Simulation summary

## FeIr8 (space group I4/mmm)
r2SCAN, from the Fermi surface results
direction-averaged plasma frequency: 5.35 eV